[PBEsol] Ge7Si (#38), neutral Ge vacancy (site 1 of 5), 32-site supercell, μ_Si at the Si-rich limit (remark: doubtful): ΔE_f = 2.75 eV
[rSCAN] Al2GaP2As (P3m1), neutral Ga vacancy, 24-atom cell, from the pure elements (remark: doubtful: it includes the strain energy of another functional's geometry): ΔE_f = 4.07 eV